DFT results

In2Se3S2 (Cm, #8) | r2SCAN+D3(BJ) | heat of formation: -0.39 eV atom⁻¹
WCo5 (Cmmm) | GGA-PBEsol | mass density: 12.14 g/cm3 | average nearest-neighbor distance: 2.448 Å | length of lattice vector a: 3.529 Å | length of lattice vector b: 10.51 Å | unit-cell edge length c: 3.530 Å | mean W-site bond distance (CN = 12): 2.508 Å
Ga2SnTe (I-42d, #122), -1.5% uniaxial strain parallel to [100] | GGA-PBEsol | computed band gap: 0.00 eV
Pb2CoNbO6 (Fm-3m, #225) | r²SCAN (remark: doubtful: two programs disagree under PBEsol) | computed Eg (direct): 1.466 eV
PF3 (P63), at 2 GPa | optB88-vdW | computed band gap: 5.77 eV
Sr4Zr3TiO12 (P4/mmm, #123), at 2 GPa | GGA-PBEsol (remark: doubtful) | harmonic mean of the directional hole effective masses: 1.388 m_e
Ta2W3N5 (Amm2, #38), biaxial ε∥ = +1%, (001) plane | GGA-PBEsol | density of states within about 0.2 eV of the Fermi energy: 0.399 states/eV per atom | E(ε) − E(0): 5.125 meV/atom | avg. in-plane stress (+ = tension): 7.817 GPa
Ni5GaP (P4/mmm, #123) | HSEsol | computed band gap: 0.00 eV
Mg4Rh2PtAu (R-3m) | HSE (remark: doubtful: it includes the strain energy of another functional's geometry) | heat of formation: -0.76 eV atom⁻¹
Ti4WC2N3 (R3m, #160) | PBEsol+DMFT | computed band gap: 0.00 eV
ZnAg2SiTe3S (P1, #1) | GGA-PBEsol | heat of formation: -0.21 eV atom⁻¹
zinc zirconate (R3c, #161) | GGA-PBEsol | lowest optical-branch frequency at the BZ center (negative for an imaginary mode): 87.74 cm⁻¹